Calculated properties

At the r2SCAN level, cadmium beryllium sulfide (CdBeS₂) (space group P4̄m2, No. 115) shows a specific heat cv at 298 K of 0.457 J g⁻¹ K⁻¹.
According to r²SCAN+rVV10, ordered Hg₀.₂Cd₀.₈Se (space group R3m, No. 160) has a specific heat cv at 298 K of 0.230 J g⁻¹ K⁻¹.
At the r²SCAN+rVV10 level, HgAg₂SiTeS₃ (space group Cm, No. 8) shows a specific heat cv at 298 K of 0.273 J g⁻¹ K⁻¹.
At the r2SCAN level, Mg₂VO₇P (space group Cm, No. 8) shows a specific heat cv at 298 K of 0.767 J g⁻¹ K⁻¹.
According to r²SCAN+U, magnesium iron rhodium oxide (MgFeRhO₄) (space group P4₁22, No. 91) has a specific heat cv at 298 K of 0.524 J g⁻¹ K⁻¹.
At the r²SCAN+rVV10 level, barium vanadium sulfide (Ba₃V₂S₇) (space group P6₃, No. 173) shows a specific heat cv at 298 K of 0.370 J g⁻¹ K⁻¹.
According to r2SCAN, zinc beryllium sulfide (ZnBeS₂) (space group R3m, No. 160) has a specific heat cv at 298 K of 0.596 J g⁻¹ K⁻¹.
At the r²SCAN+rVV10 level, LiHSO₄ (space group P2₁/c, No. 14) shows a specific heat cv at 298 K of 0.954 J g⁻¹ K⁻¹.
At the r²SCAN+rVV10 level, lead cadmium bromide (Pb₂CdBr₆) (space group P3̄, No. 147) shows a specific heat cv at 298 K of 0.219 J g⁻¹ K⁻¹.
At the r2SCAN level, lanthanum zinc palladium oxide (La₂ZnPdO₆) (space group P2₁/c, No. 14) shows a specific heat cv at 298 K of 0.374 J g⁻¹ K⁻¹.
At the r²SCAN+U level, calcium zinc nickel fluoride (CaZnNiF₆) (space group P4₂nm, No. 102) shows a specific heat cv at 298 K of 0.695 J g⁻¹ K⁻¹.
According to r²SCAN+rVV10, SO₂ (space group Aea2, No. 41) has a specific heat cv at 298 K of 0.863 J g⁻¹ K⁻¹.
According to r²SCAN+rVV10, indium aluminum antimonide (In₂AlSb₃) (space group I4̄m2, No. 119) has a specific heat cv at 298 K of 0.228 J g⁻¹ K⁻¹.
According to r2SCAN, beryllium phosphide (BeP₂) (space group P2₁/c, No. 14) has a specific heat cv at 298 K of 0.769 J g⁻¹ K⁻¹.
According to r2SCAN, CN (space group Pnnm, No. 58) has a specific heat cv at 298 K of 0.612 J g⁻¹ K⁻¹.
At the r2SCAN level, MgZn₂As₂O₈ (space group P2₁/c, No. 14) shows a specific heat cv at 298 K of 0.549 J g⁻¹ K⁻¹.
According to r²SCAN+U, BaCuFeF7 (space group Cc) has a specific heat cv at 298 K of 0.551 J g⁻¹ K⁻¹.
At the r²SCAN+rVV10 level, Ag3NbS4 (space group P-43m) shows a specific heat cv at 298 K of 0.334 J g⁻¹ K⁻¹.
At the r²SCAN+U+rVV10 level, potassium manganese bromide (K₄MnBr₆) (space group R3̄c, No. 167) shows a specific heat cv at 298 K of 0.389 J g⁻¹ K⁻¹.
At the r2SCAN level, KCaVO4 (space group Cmcm) shows a specific heat cv at 298 K of 0.699 J g⁻¹ K⁻¹.
According to r2SCAN, ZrMo2O8 (space group Pmn21) has a specific heat cv at 298 K of 0.496 J g⁻¹ K⁻¹.
According to r2SCAN, Sr2TeF2 (space group I4/mmm) has a specific heat cv at 298 K of 0.343 J g⁻¹ K⁻¹.
According to r2SCAN, Ag₂SO₃ (space group P2₁/c, No. 14) has a specific heat cv at 298 K of 0.392 J g⁻¹ K⁻¹.
At the r2SCAN level, strontium calcium oxide (Sr₅CaO₆) (space group C2/m, No. 12) shows a specific heat cv at 298 K of 0.464 J g⁻¹ K⁻¹.